Computed values

formula  space group  system  method  remark  magnetic moment per atom [μB/atom]
Ti2Cu3Ga  P2/m  -  DFT-r2SCAN  -  0.42
Ti5Co4Al(101)  P4/mmm  11.3 Å slab  DFT-PBEsol  -  0.21
Ra2LaOsO6  Fm-3m  (110) surface, 9.1 Å film  DFT-PBEsol  not the ground state; doubtful  0.10
CeSeCl  P4/nmm  -  DFT-PBEsol  -  0.32
VIr2  I4_1/amd  -  v2-sregTM  -  0.11
MgSc2Co(110)  P4/mmm  8.8 Å slab  DFT (LDA)  -  0.00
TiHg  -  (101) film, about 14 Å thick  DFT-r2SCAN  -  0.59
NaRhF6(001)  Fm-3m  4.2 Å slab  DFT-PBEsol  -  0.25
CoRhF6(11-20)  R-3  12.4 Å slab  DFT-HSE06  -  0.50
Ti3PdPt2In3  P-6  -  AM05  -  0.09
TiVO4(100)  Pmma  7.6 Å slab  BEEF-vdW  -  0.17
MnO2(001)  Fd-3m  4.0 Å slab  r2SCAN+rVV10  not the ground state  1.00
Rb2ReI6(111)  Fm-3m  6.5 Å slab  TASK  not the ground state  0.33
Rh2Co4Pt(11-20)  R3m  5.2 Å slab  DFT-r2SCAN  -  1.51
Ni5O8(100)  C2/m  13.5 Å slab  DFT-r2SCAN  not the ground state  0.31
Ti2ZrMoSe8  C2/m  -  MS1  -  0.18